First-principles data

- rutile-structured TiO2 with 2 aluminum substituted for titanium and 1 missing oxygen atom per 16 formula units, (101) epilayer, +2% biaxial strain, most stable atomic arrangement identified, sp. gr. P1, crystallographic axes of ideal rutile: PBEsol on r²SCAN+rVV10 geometries (remark: not checked against measurements; the rutile cell can't hold a distortion that may lower it; for one orientation of the dopants) ⟨Z*aa⟩ of Al 3.89 e, avg. Al Born effective charge (BEC, bb component) 3.92 e, Born effective charge along c averaged over all Al ions 3.50 e, ⟨Z*aa⟩ of Ti 5.26 e, avg. Ti Born effective charge (BEC, bb component) 5.32 e, Born effective charge along c averaged over all Ti ions 6.98 e
- two-atom system of uncharged Mg and Ge in free space, ΔE = E_pair − ΣE_atom, lowest electronic state identified: scalar-relativistic Hartree-Fock (remark: not checked against measurements) interaction potential at an internuclear distance of 1.1 Å 43.27 eV, interaction potential at an internuclear distance of 1.2 Å 30.27 eV, interaction potential at an internuclear distance of 1.3 Å 21.76 eV, interaction potential at an internuclear distance of 1.4 Å 15.92 eV, interaction potential at an internuclear distance of 1.5 Å 11.51 eV, interaction potential at an internuclear distance of 1.6 Å 8.114 eV
- bare Mo(110) surface, reaction MoCp2H2 → MoH(C5H5)2* + H* (MoCp2H2 = bis(cyclopentadienyl)dihydridomolybdenum) at a full inhibitor layer of butanethiol (bound by BuSH → C4H9S* + ½ H2; 5.9 per nm²), less one molecule per cell,, 1.54 nm² of surface per supercell: rev-vdW-DF2//r²SCAN+rVV10 (remark: not checked against measurements; from a constrained structure, not a true saddle; the inhibitors move aside, over an unknown barrier; the top may be a constrained point on the way into the layer) transition-state level, with the zero of energy at the separated reactants 0.94 eV, ΔE‡ shift of the TS level by the inhibitor (inhibited − uninhibited, best site on each) 3.85 eV
- titanium-doped ZrO2, monoclinic P21/c polymorph, 9.38% cation-site doping, fully relaxed, single Zr29Ti3O64 SQS: DFT (LDA) one third of the trace of the static dielectric tensor at fixed strain 21.0, ε_min^S (static, smallest principal value) 16.7, intermediate principal value of the clamped static dielectric tensor 22.1, highest principal component of the static clamped-strain permittivity 24.2
- NiCp adsorbed on Ni-terminated δ-Ni2Si(100) (axes b < a < c): rev-vdW-DF2 net Bader charge of the adsorbate -0.31 e, ΔΦ_ads at an area of 1.05 nm² per adsorbate -0.53 eV, highest harmonic wavenumber of the adsorbate 3106 cm^-1
- amorphous InGaZnO4 of low density (5.24 g/cm³): DFT-r2SCAN (remark: a learned potential made the glass; sensitive to soft modes) ionic part of the static dielectric constant 6.8
- 3-layer stack of InSe in AbbA BccB AbbA stacking, stacking order: bottom → top, anions: uppercase: rev-vdW-DF2 (remark: not checked against measurements) change in average atomic-site electrostatic potential from layer 1 to layer 2 (numbered from the bottom up) 7.6 mV, change in average atomic-site electrostatic potential from layer 2 to layer 3 (numbered from the bottom up) -7.6 mV
- alpha-quartz SiO2 (P3221), Hf on Si's site next to interstitial H, charge +1, atom: Hf with 4 O at 1.90 to 2.09 Å, part of the defect: DFT-r2SCAN ground-state partial charge on hafnium from Bader analysis 2.59 e
- Se vacancy with added 2 H near the interface of amorphous HfO2 on monolayer WSe2, distance to interface 1 = 1.6 Å, in 1L-WSe2: r²SCAN+rVV10 (remark: one site in one model; one charge is only metastable; the same calculation in HSE06 missed its lab check) CTL (-2/-3) referenced to the VBM of single-layer WSe2 1.69 eV, CTL (-3/-4) referenced to the VBM of single-layer WSe2 2.05 eV
- substrate-free HfO2 film with a thickness of 8 cation layers, cut parallel to the (011) plane of the polar Pca21 crystal, c as polar axis, peroxo groups on both surfaces from 3 additional O per 37 Å² on each: r²SCAN+rVV10 (remark: not checked against measurements) cation interlayer distance d_1,2, counted from the positive polar face 1.629 angstrom, cation interlayer distance d_2,3, counted from the positive polar face 1.872 angstrom, cation interlayer distance d_3,4, counted from the positive polar face 1.763 angstrom, cation interlayer distance d_4,5, counted from the positive polar face 1.814 angstrom, cation interlayer distance d_5,6, counted from the positive polar face 1.760 angstrom, cation interlayer distance d_6,7, counted from the positive polar face 1.931 angstrom
- zircon-type HfSiO4, H interstitial defect (H_i), charge +1, C1 symmetry, local vibrational mode: the 2nd highest of 4, a bend or wag of H across its bond to O: DFT-r2SCAN vibrational frequency in the harmonic approximation 1250 cm^-1, harmonic frequency ω with an O atom 1.00 Å away from the defect's H labeled as ¹⁸O instead of ¹⁶O 1247 cm^-1
- adsorbed Co 2-mer on O-modified Ru(0001) (2×2 adlayer, θ = 1/4, hcp threefold sites), most stable flat-lying geometry: r²SCAN+rVV10 (remark: the slab's magnetism may be an artefact) shortest Co-Co distance in the cluster 2.37 angstrom, distance to the nearest surface O atom 1.94 angstrom, net Bader charge of the cluster 0.84 e, net Hirshfeld spin moment of the cluster 4.4 μB, E_adh (vs. isolated cluster at its as-adsorbed geometry, positive if bound) 5.58 eV
- atomic F adsorbed on fluorinated β-Ga2O3(010), with 2.9 terminal F and 8.7 bridging F per nm², coverage 0.73 per nm²: RPBE-D3//r²SCAN+rVV10 (remark: not checked against measurements; the surface is metastable, as it has a lower form; a bond of the surface opens) adsorption energy E_ads (negative = exothermic) -1.38 eV, energy of adsorption from half an isolated F2 molecule -0.40 eV
- dissociative electron ionisation of an isolated SnH(OH)3 molecule into Sn(OH)3⁺, atomic hydrogen and 2 outgoing electrons: CCSD(T)//ωB97X-D3(BJ) (remark: not checked against measurements) thermodynamic threshold energy at 0 K 11.12 eV
- cubic NiAl (Pm-3m), Al lattice sites left vacant at random, 6.1 defects per 100 lattice sites, i.e. 12% of the Al sublattice: r²SCAN on PBEsol geometries estimated relative weight of Ni states in the Fermi-level PDOS 93 %, estimated relative weight of Al states in the Fermi-level PDOS 7 %
- cubic GaAs (F-43m), Ga_As at the As core of the 30° Shockley partial dislocation, Burgers vector 1/6⟨112⟩, line along ⟨110⟩, glide plane (111), core structure: glide set, with its core atoms paired along the line, one defect per 16.0 Å of line: DFT-r2SCAN (remark: not checked against measurements) charge transition level ε(+1/0) in the bulk, relative to the VBM 0.05 eV, charge transition level ε(0/-1) in the bulk, relative to the VBM 0.21 eV, charge transition level ε(-1/-2) in the bulk, relative to the VBM 0.52 eV
- dissociative electron attachment to gas-phase InS yielding S⁻ and In: CCSD(T)//ωB97X-D3(BJ) (remark: not checked against measurements) thermodynamic threshold energy at 0 K 0.96 eV
- a bilayer of MoSSe (Se-Mo-S from the bottom) on WSe2 in AbA BaB stacking, sites lettered from the bottom, anions in capitals, strained to a common lattice: DFT (LDA) (remark: not checked against measurements) absolute VBM position (referenced to the vacuum above) -5.997 eV, conduction band minimum relative to the top vacuum level -4.779 eV
- an isolated pair of neutral Cs and Hf atoms, lowest electronic state found, the interaction energy over the bare nuclei's repulsion: scalar-relativistic r²SCAN (remark: not checked against measurements) screening function χ at an internuclear separation of 0.9 Å 0.00757, screening function χ at an internuclear separation of 1 Å 0.00544, screening function χ at an internuclear separation of 1.1 Å 0.00394
- Zn and Hf co-doped wurtzite Al0.67Sc0.33N (4.17% and 4.17% of cation sites, respectively), zero pressure, one Al28Sc16Hf2Zn2N48 SQS, single-domain state: DFT-PBEsol (remark: the same calculation in r2SCAN+rVV10 missed its lab check) piezoelectric coefficient d33 42.4 pm/V, piezoelectric coefficient d31 -15.0 pm/V, piezoelectric coefficient d15 -2.6 pm/V, d33,f piezo coefficient of a clamped thin film (c-axis direction) 17.89 pm/V
- anatase TiO2, (112) film at 0% biaxial strain, space group I41/amd, the ideal anatase cell's axes a ≤ b, single domain at 0 K and fixed strain: DFT (LDA) (remark: the same calculation in r2SCAN+rVV10 missed its lab check) average static permittivity ⟨εs⟩ 44.6, out-of-plane static dielectric constant 46.9, εa(0) 53.2, static εr along b 53.2, c-axis static dielectric constant 27.4
- wurtzite-structure ZnO with 25% of its cation sites occupied by Ca, (0001) thin film under -1% biaxial strain, one quasirandom Zn36Ca12O48 supercell: DFT (LDA) (remark: not checked against measurements) a-axis lattice constant 3.291 angstrom, lattice parameter c 5.240 angstrom
- the gas-phase dissociative electron attachment e⁻ + CrI3 → CrI2⁻ + I: r²SCAN-D4//ωB97X-D3(BJ) (remark: not checked against measurements) thermodynamic threshold energy at 0 K -1.00 eV
- AlN(0001) with 3/4 ML NH2 and 1/4 ML NH3 on the top-layer Al atoms, reaction N-H* + MoCp2H2 → N-MoH2(C5H5)* + CpH (MoCp2H2 = bis(cyclopentadienyl)dihydridomolybdenum), 1.00 nm² of surface per supercell: rev-vdW-DF2//r²SCAN+rVV10 (remark: not checked against measurements; other bonds change too; the gaseous product is hardly bound there; the polar slab has an unscreened field) energy change of reaction from isolated reactants to adsorbed products 1.78 eV
- β-Si3N4(0001) substrate with reactive-site densities of 6.0 NH2/nm² and 6.0 NH/nm², reaction N-BCl2* + NH3 + NH3 → N-BCl(NH2)* + NH3·HCl (co-reactant's ligand exchange; following N-H* + BCl3 → N-BCl2* + HCl; the grafted B is bonded to one NH of the surface), slab model with a 1.50 nm² lateral cell: r²SCAN+rVV10 d(B–N) at the TS (bond formed) 1.48 angstrom, TS bond length of the N–H bond that is cleaved 1.32 angstrom, TS bond length of the B–Cl bond that is cleaved 3.66 angstrom, lower bound on ν‡ (imaginary mode, absolute value) 608 cm^-1
- hydroxylated bixbyite In2O3(111), with 3.4 bridging OH per nm², surface O atom (bonded to 3 In; 0.8 Å below the surface's top heavy atom; one of 9 alike): HSE06 ΔSCF on r²SCAN+rVV10 geometries O 1s core ionization energy (vacuum-level reference, calibrated using one measured peak) 533.61 eV, O 1s chemical shift referenced to the substrate's own O 1s line -0.21 eV
- Si(100) slab with HBr uptake of 0.8 molecules per square nanometre, built from the bare p(2×2) surface with buckled dimers, periodic surface cell, 1.18 nm² in area: RPBE//r²SCAN+rVV10 (remark: r2SCAN+rVV10 missed its lab check on level shifts) vacuum-level shift ΔE_vac from the unmodified surface, with the slab-interior potential as reference 0.07 eV
- tetragonal NbAs (I4_1md), suspended (001)-oriented film, 0.59 nm in thickness,, 4-atomic-layer asymmetric slab, ordered H adsorption on the Nb-terminated top side at 8.3 × 10¹⁴ atoms/cm², 300 K, conduction along the high-conductance in-plane <100> axis: PBEsol + non-self-consistent spin-orbit coupling on rescaled r²SCAN geometries (remark: not checked against measurements; functionals differ widely on its moments) width-normalized ballistic conductance 4.88 G₀/nm, Sharvin conductance per unit area 0.647 ×10¹⁵ S/m², ballistic conductance per unit area normalised by its bulk value 14.0, conductivity relative to bulk at the same constant relaxation time 9.03
- an O vacancy with added N near the interface of SiO2 on Si3N4, 0.2 Å into the amorphous Si3N4 from interface 1: DFT-r2SCAN (remark: one site in one model; shallow levels aren't counted) equilibrium trap charge state with EF at Ev of a-Si3N4 0.00 e, equilibrium defect charge in the n-type limit, EF = EC of amorphous Si3N4 -1 e
- extra Li atom in amorphous sp²-bonded BN, total charge +1, sample mean over the set of cells: DFT-r2SCAN (remark: the glass is a bond-switching model) Bader charge on the lithium (Li) atom at the migration transition state 0.92 e, total magnetization at the diffusion saddle point 0 μB, distance between Li and the closest neighboring atom in the activated state of migration 2.18 angstrom, deformation energy of the glass at the diffusion transition state -0.66 eV
- unsupported 6-cation-layer ZrO2 (010) slab cleaved from the antipolar Pbca phase, indices for (a, b, c) = (10.1, 5.3, 5.1) Å, substitutional NH on O sites, 2 per 51 Å² on each side: r²SCAN+rVV10 (remark: not checked against measurements; sensitive to the arrangement of H; the k-mesh can miss a band edge) energy from the valence band maximum to the vacuum level (average of both surfaces) 6.46 eV, E_vac − E_CBM averaged over both faces 3.09 eV, calculated bandgap energy (counting any surface states) 3.37 eV
- Pb–Br bond in gas-phase PbBr: B2GP-PLYP-D3(BJ)//ωB97X-D3(BJ) (remark: not checked against measurements; an atom's spin-orbit lowering may be too small) BDE at 0 K 2.88 eV